When the neutral Cu self-interstitial in Cu4TlS3 (#123) (32-atom cell, from the pure elements) is calculated with OFR2 (remark: doubtful: it includes the strain energy of another functional's geometry), the E_f is 0.48 eV. We ran LDA on YCu3P2(11-20) surface (#164) (7.9 Å film) (remark: doubtful) and found that its workfunction is 4.09 eV. When Sc5In4Ga (#123) is calculated with SevenNet-0 (machine-learned potential), the formation energy from the elements is -0.52 eV atom⁻¹. We ran PBEsol on neutral antisite Mg on the Sc sublattice (site 1 of 2) in MgSc2MoO6 (#146) (40-atom cell) and found that its total spin moment m_s of the cell is 7 μB and its largest local spin magnetic moment μ_spin is 1.144 μB. We ran PBEsol on Ba2Ca2Cd2AsPBi2 (#8) and found that its formation energy from the elements is -0.86 eV atom⁻¹. We ran r²SCAN on NdScGe(001) surface (#139) (7.9 Å film) and found that its workfunction is 2.08 eV. When Ta3NbNi4Si4 (#6) is calculated with PBEsol, the isotropic aggregate V_P is 6.010 km s⁻¹, the aggregate shear-wave velocity V_S is 3.184 km s⁻¹ and the elastic-constant Debye temperature T_D is 448.6 K. We ran r²SCAN on a Zr-for-W substitution in TiTa6W (#200) (1 in 4) and found that its unit cell dimension a is 5.255 Å, its average of the 12 shortest interatomic distances from the doping site is 3.019 Å and its ΔV/V (per-atom volumes) is 1.353 %. We ran SOGGA on the (11-20) surface of Co3PdNi2 (P3m1) (3.8 Å film) (remark: doubtful: it includes the strain energy of another functional's geometry) and found that its E_surf is 2.61 J/m2. When Zr3In(10-10) surface (#194) (10.8 Å film) is calculated with vdW-DF3-opt2, the D(E) averaged from about 0.2 eV below to about 0.2 eV above E_F is 1.020 states/eV per atom. When an O-for-N substitution (site 3 of 6) in ScAl2B3N6 (#8) (5.56% O) is calculated with PBEsol, the total spin moment m_s of the cell is 1 μB and the largest local spin magnetic moment μ_spin is 0.126 μB. We ran r²SCAN on Zr3GeSi (#12) and found that its D(E) averaged from about 0.4 eV below to about 0.4 eV above E_F is 0.683 states/eV per atom.